Simulation summary

| formula | case | functional | remark | lower limit of log10 of the uptake rate on TiN(100) over that on Si3N4 (150 °C) | lower limit of log10 of the uptake rate on TiN(100) over that on Si3N4 (250 °C) | lower limit of log10 of the uptake rate on TiN(100) over that on Si3N4 (350 °C) | upper limit of log10 of the uptake rate on TiN(100) over that on Si3N4 (150 °C) | upper limit of log10 of the uptake rate on TiN(100) over that on Si3N4 (250 °C) | upper limit of log10 of the uptake rate on TiN(100) over that on Si3N4 (350 °C) |
|---|---|---|---|---|---|---|---|---|---|
| bare TiN(100) versus amorphous Si3N4 with 4.3 NH2 and 4.3 NH per nm² | initial uptake of (1-ethyl-1,4-cyclohexadiene)(ethylbenzene)ruthenium after the inhibitor aniline (100 Pa; a full layer wherever it stays), precursor at 10 Pa | transition-state theory on rev-vdW-DF2//r²SCAN+rVV10 (no better than guessing on published processes) | this method missed its lab check on sticking probabilities; first steps on ideal surfaces, not a film's selectivity; one patch of a glass that a learned potential made; the limits are for a further step that takes 1 s or no time; the slab has a lower form; this approach missed its lab check on selectivity; uptake on Si3N4 is rough; uptake on TiN(100) is rough | -58.1 | -46.8 | -39.1 | -52.1 | -42.6 | -36.1 |